Computed values

PBEsol on HSE06 geometries gives C on N's site next to Si on Al's site in wurtzite AlN (space group P63mc) (charge +1, spin 1/2, about Cs symmetry, nucleus: Al with 3 N at 1.86 to 1.87 Å and 1 C at 2.11 Å, 2.11 Å from the atom with the most spin) (remark: the isotropic part lacks core polarization) an isotropic ²⁷Al hyperfine coupling a of 16.8 MHz and an axial ²⁷Al hyperfine coupling b (A∥ = a + 2b) of 12.8 MHz.
PBEsol on HSE06 geometries predicts that the point defect Hg_{Al} in α-alumina (charge +1, spin 1, about C3 symmetry, nucleus: Al with 6 O at 1.82 to 1.97 Å, 2.9 Å from the atom with the most spin, mean of 3 alike) (remark: the isotropic part lacks core polarization) has an isotropic ²⁷Al hyperfine coupling a of -4.87 MHz and an axial ²⁷Al hyperfine coupling b (A∥ = a + 2b) of 0.26 MHz.